r²SCAN predicts that Br2 Cs1 I1 Pb1 (Cmc2<sub>1</sub>) has a m<sub>e</sub>* of 0.57 m₀.